First-principles data

compound; symmetry; case; method; remark; result
bare α-Al2O3(0001); -; "N atom (in C2H6N; bonded to 2 C, and to Al of the surface) of reacted Ta(NMe2)5 (split into C8H24N4Ta (on Al and O) and C2H6N (on Al)), coverage 0.73 per nm²"; HSE06 ΔSCF on r²SCAN+rVV10 geometries; "not checked against measurements; other products may be lower"; N 1s core-level shift vs. N bonded to 2 C and Ta in gas-phase Ta(NMe2)5, averaged over 5 such atoms -0.91 eV
GaN; -; Ga_i-P_N associate, net spin moment: 0 μB for charge +3, 1 μB for charge +2, metastable defect configuration for charge +2; DD-r²SCAN; one charge is never the lowest (negative U); "ΔQ in the one-dimensional configuration coordinate diagram (+3/+2) 2.07 amu^½ Å; maximum atomic displacement between charge states +3 and +2 0.18 angstrom"
Re; P63/mmc; free-standing 0.22 nm thick (0001) film, 1 atomic layer; PBEsol on rescaled r²SCAN geometries; the relaxation wasn't fully converged; "largest local magnetic moment on any atom 0.65 μ_B; sum of local magnetic moments per 1-atom cell 0.65 μ_B"
α-cristobalite SiO2(101) surface with 4.9 single silanol groups per nm²; -; "O atom (in C2H6ClO3Si; bonded to O and Si) of the adsorbed product of the step O-SiMe2Cl* + O3 → O-SiMeCl(OOOMe)* (earlier: SiMe2Cl2 binds at O-H and loses Cl as HCl), coverage = 0.61/nm2"; r²SCAN on r²SCAN+rVV10 geometries; the product may have lower forms; ground-state Bader charge of O -0.80 e
the reaction MoH2Cp2* + O* → MoH2(Cp)* + cyclo[CH(O)CHCHCHCH]* on Mo(110); -; -; RPBE//rev-vdW-DF2; "this method puts whole depositions too far uphill; an adsorbate's ring lies on the surface, and has nearly left its metal"; reaction energy for separately adsorbed reactants and products 0.97 eV
Mo substituting for Al near the interface of amorphous Al2O3 on single-layer MoS2; -; 2.9 Å deep in the a-Al2O3 layer measured from interface 1, bonded to 4 O; r²SCAN+rVV10; "one site in one model; not converged with the cell's size; the same calculation in HSE06 missed its lab check"; E_t − E_V (+2/+1, ML MoS2) 1.35 eV
AlN; -; point defect W_Al, -1 charge state, spin-2, near-Cs symmetry; r²SCAN on HSE06 geometries; sensitive to the k-mesh; "total spin population on the Al atoms 0.61 electrons; total spin population on the N atoms 0.96 electrons; total spin population on the W atoms 2.43 electrons"
polar orthorhombic (Pca21) ZrO2 with Zn on 6.25% of the cation sites and W on 6.25% of the cation sites; -; zero stress, single Zr28Zn2W2O64 SQS, lowest-energy unconstrained switching path found, 32 f.u. reversed; PBEsol; not checked against measurements; activation barrier for ferroelectric switching 15.0 meV per formula unit